Calculated properties

Q: What does r2SCAN give for orthorhombic Br1 Cu3 I2 (Imm2) (remark: without LO-TO splitting)?
A: The maximum zone-center phonon frequency (no LO-TO splitting) is 156 cm⁻¹.